Calculated properties

r2SCAN predicts that LuInO3 (P21/m, no. 11) has a lowest optical phonon at the zone centre (negative if imaginary) of 67.17 cm⁻¹, a mean electronic relative permittivity of 3.699 and a long-wavelength refractive index (mean over directions) of 1.923. r2SCAN predicts that KNaBaSn (F-43m) has a density of 3.702 g/cm³, a mean distance to the nearest neighbour of 3.592 Å, a lattice constant a of 8.295 Å and a mean distance from the Ba site to its 8 nearest neighbours of 3.592 Å. PBEsol gives Cu2NiSiO4 (P2/m, no. 10) (uniaxially strained by +1.6% along [001], zero transverse strain) a largest spin moment on one atom of 1.513 μB, an energy relative to the unstrained cell of 3.774 meV/atom and a uniaxial stress, positive in tension of 7.489 GPa. HISS gives ZrTaAl4 (F-43m, no. 216) a density of states within about 0.2 eV of the Fermi level of 0.394 states/eV per atom.